Within r2SCAN+rVV10, SnPdRh3Mn3 [R3m, No. 160] is found to have a computed energy gap of 0.0 eV.